Calculations on Ce₂ZrO₆ (Immm) (biaxially strained by +1.5% in the (100) plane) with PBE yield a cell length a of 3.746 Å, a unit-cell parameter b of 5.430 Å, a c-axis lattice parameter of 11.47 Å, a ρ of 6.652 g/cc, a mean distance to the closest neighbouring atom of 2.279 Å and a shortest Ce–neighbor distance in the first coordination shell of 2.339 Å.

With r2SCAN+D3(BJ), we obtain for Hf₃S₂Se₃Te (P3m1) (biaxially strained by +2.4% in the (0001) plane) a strain energy of 12.07 meV per atom and a mean in-plane stress σ∥ (positive = tensile) of 3.161 GPa.

With LDA, we obtain for ScGeSe₂I (I4̄m2) (biaxially strained by -0.8% in the (001) plane) a strain energy of 0.794 meV per atom and a mean in-plane stress σ∥ (positive = tensile) of -0.561 GPa.

With optB88-vdW, we obtain for Sn₃SSe₂ (I4/mmm) a V/N of 27.7 Å3/atom.